DFT results

Calculations on copper-site palladium in TaRhCu4 [#216] (x_Pd = 3.12%) with r²SCAN yield an a-axis length of 6.724 angstrom, a mean dopant–neighbour distance over the 6 closest atoms of 2.433 angstrom and a relative change in volume per atom of 0.758 %.
Calculations on Sc2Ni6B [#225] with r²SCAN yield an a-axis length of 7.510 angstrom.
Calculations on ordered Ga0.2Al0.8As0.4Sb0.6 [#8] with r²SCAN yield an a-axis length of 21.98 angstrom, a lattice constant b of 4.223 angstrom and a lattice constant c of 5.948 angstrom.
With r²SCAN, we obtain for nickel-site palladium in Mg3NiO4 [#221] (substituted fraction x = 1/8) an a-axis length of 4.203 angstrom, a mean dopant–neighbour distance over the 6 closest atoms of 2.197 angstrom and a relative change in volume per atom of 1.078 %.
Calculations on vanadium-site chromium in paramontroseite VO2 (substituted fraction x = 1/8) with r²SCAN yield an a-axis length of 9.234 angstrom, a lattice constant b of 2.852 angstrom, a lattice constant c of 4.805 angstrom, a mean dopant–neighbour distance over the 6 closest atoms of 1.951 angstrom and a relative change in volume per atom of -0.052 %.
With r²SCAN, we obtain for oxygen-site nitrogen (site 2 of 2) in NaBaTa2O6 [#12] (substituted fraction x = 1/18) an a-axis length of 8.035 angstrom, a lattice constant b of 8.065 angstrom, a lattice constant c of 4.028 angstrom, a mean dopant–neighbour distance over the 2 closest atoms of 1.957 angstrom and a relative change in volume per atom of 0.184 %.
Calculations on indium-site thallium (site 1 of 2) in Mg12AuIn3 [#123] (substituted fraction x = 1/6) with r²SCAN yield an a-axis length of 4.432 angstrom, a lattice constant c of 17.43 angstrom, a mean dopant–neighbour distance over the 12 closest atoms of 3.152 angstrom and a relative change in volume per atom of 0.137 %.
Calculations on phosphorus-site nitrogen (site 8 of 8) in ordered In0.125Ga0.875P [#160] (substituted fraction x = 1/24) with HSE06 yield an a-axis length of 3.872 angstrom, a lattice constant c of 76.07 angstrom, a mean dopant–neighbour distance over the 4 closest atoms of 2.062 angstrom and a relative change in volume per atom of -2.202 %.
With r²SCAN, we obtain for ordered Ta0.625Nb0.375C [#123] an a-axis length of 6.320 angstrom and a lattice constant c of 4.470 angstrom.
Calculations on BaRhIrSn2 [#129] with r²SCAN yield an a-axis length of 4.659 angstrom and a lattice constant c of 10.75 angstrom.
Calculations on zinc-site vanadium in zinc-blende ZnTe (x_V = 6.25%) with r²SCAN yield an a-axis length of 6.128 angstrom, a mean dopant–neighbour distance over the 4 closest atoms of 2.706 angstrom and a relative change in volume per atom of 0.677 %.
With r²SCAN, we obtain for rhodium-site antimony in Cr3Si-type Nb3Rh (substituted fraction x = 1/8) an a-axis length of 5.165 angstrom, a mean dopant–neighbour distance over the 12 closest atoms of 2.909 angstrom and a relative change in volume per atom of 0.932 %.